DFT results

Mg2Co5NiB2 (P4/mbm) by r2SCAN => magnitude of CQ(Ni) 13.6 MHz, position of the highest-frequency peak in the nickel NQR spectrum 6.81 MHz, EFG tensor eigenvalue Vzz for B 0.35 ×10²¹ V/m², EFG asymmetry (B) 0.79, magnitude of CQ(B) 0.340 MHz, position of the highest-frequency peak in the boron NQR spectrum 0.187 MHz
BaCoTe2O8 (C2/m) by r2SCAN+U => magnitude of CQ(Co) 91.6 MHz, position of the highest-frequency peak in the cobalt NQR spectrum 19.6 MHz, EFG tensor eigenvalue Vzz for Te -3.37 ×10²¹ V/m², EFG asymmetry (Te) 0.39
VCr5Ga2 (P-4m2) by r2SCAN => magnitude of CQ(Ga) 1.34 MHz, position of the highest-frequency peak in the gallium NQR spectrum 0.745 MHz
Zr3MnRu2 (P4/mmm) by r2SCAN => magnitude of CQ(Ru) 6.28 MHz, position of the highest-frequency peak in the ruthenium NQR spectrum 1.88 MHz
K2TiOS2 (C2/c) by r2SCAN => magnitude of CQ(Ti) 22.4 MHz, position of the highest-frequency peak in the titanium NQR spectrum 4.49 MHz, EFG tensor eigenvalue Vzz for O -1.24 ×10²¹ V/m², EFG asymmetry (O) 0.78, magnitude of CQ(O) 0.765 MHz, position of the highest-frequency peak in the oxygen NQR spectrum 0.210 MHz
Y3Mg3Pd2Zn (P-62m) by r2SCAN => magnitude of CQ(Zn) 2.23 MHz, position of the highest-frequency peak in the zinc NQR spectrum 0.668 MHz
Ba7In2SbN2 (Cmmm) by r2SCAN+rVV10 => magnitude of CQ(Sb) 8.07 MHz, position of the highest-frequency peak in the antimony NQR spectrum 2.33 MHz, EFG tensor eigenvalue Vzz for N 0.69 ×10²¹ V/m², EFG asymmetry (N) 0.15, magnitude of CQ(N) 0.340 MHz, position of the highest-frequency peak in the nitrogen NQR spectrum 0.268 MHz
In2GaSe4 (I-42m) by r2SCAN+rVV10 => magnitude of CQ(Ga) 21.8 MHz, position of the highest-frequency peak in the gallium NQR spectrum 10.9 MHz, EFG tensor eigenvalue Vzz for Se -18.9 ×10²¹ V/m², EFG asymmetry (Se) 0.32
CoNi2Pd3 (Pmmn) by r2SCAN => magnitude of CQ(Ni) 6.40 MHz, position of the highest-frequency peak in the nickel NQR spectrum 3.22 MHz
Y4RuSb (C2/c) by r2SCAN => magnitude of CQ(Sb) 137 MHz, position of the highest-frequency peak in the antimony NQR spectrum 40.8 MHz
Ti2GaC MAX phase (P63/mmc) by r2SCAN => magnitude of CQ(Ga) 65.3 MHz, position of the highest-frequency peak in the gallium NQR spectrum 32.7 MHz, EFG tensor eigenvalue Vzz for C 0.26 ×10²¹ V/m², EFG asymmetry (C) 0.00
Ca2Ni2Al (C2/c) by r2SCAN => magnitude of CQ(Ni) 12.5 MHz, position of the highest-frequency peak in the nickel NQR spectrum 6.30 MHz, EFG tensor eigenvalue Vzz for Al -1.64 ×10²¹ V/m², EFG asymmetry (Al) 0.46, magnitude of CQ(Al) 5.80 MHz, position of the highest-frequency peak in the aluminum NQR spectrum 1.67 MHz